DFT results

Calculations on hexagonal LaAuSn [P-62m, No. 189] (NM calculation) with r²SCAN yield a ΔEf of -0.81 eV per atom.

With r²SCAN+rVV10, we obtain for trigonal Y2ZnMn2N4 [P3m1, No. 156] a ΔEf of -0.99 eV per atom.

Calculations on Lu2ZrO3F4 [C2] with r²SCAN yield a ΔEf of -4.11 eV per atom.

With r²SCAN, we obtain for tetragonal CoFeS2 [I-42d, No. 122] a ΔEf of -0.51 eV per atom.

With r²SCAN+rVV10, we obtain for Ba2ZnGe3 [P6/mmm] a ΔEf of -0.62 eV per atom.

Calculations on tetragonal Fr2KYCl6 [I4/m, No. 87] with r²SCAN0 yield a ΔEf of -2.51 eV per atom.

Calculations on tetragonal MnFe2F9 [P4/mmm, No. 123] with GGA-PBE yield a ΔEf of -2.25 eV per atom.

Calculations on tetragonal Ca2MgMn2As2O2 [I4/mmm, No. 139] with r²SCAN yield a ΔEf of -1.84 eV per atom.

Calculations on tetragonal Hf2Ni2Al [P4/mbm, No. 127] with r²SCAN yield a ΔEf of -0.59 eV per atom.

With GGA-PBE, we obtain for hexagonal LaPtPb [P-62m, No. 189] a ΔEf of -0.88 eV per atom.

Calculations on trigonal NaTaCl6 [P312, No. 149] with r²SCAN yield a ΔEf of -1.72 eV per atom. In experiments on NaTaCl6 (phase not stated), the formation enthalpy is -1288.6 kJ/mol (single crystal, 298 K).

Calculations on tetragonal Li2ZnO2 [I-42d, No. 122] with r²SCAN yield a ΔEf of -1.77 eV per atom.